{"compound": "Zn2GaAl", "space_group": "C2/m", "method": "PET-MAD-S 1.6 (machine-learned potential)", "formation enthalpy [eV per atom]": 0.06}
{"compound": "Nb2AlC MAX phase", "space_group": "P63/mmc", "method": "PET-OMat-S (machine-learned potential)", "formation enthalpy [eV per atom]": -0.53}
{"compound": "orthorhombic C1 O2", "space_group": "Pbcn, No. 60", "method": "r2SCAN+rVV10", "remark": "doubtful: it includes the strain energy of another functional's geometry", "formation enthalpy [eV per atom]": -1.34}
{"compound": "TiVWCo9", "space_group": "R3m", "method": "mBEEF", "remark": "doubtful: it includes the strain energy of another functional's geometry", "formation enthalpy [eV per atom]": -0.10}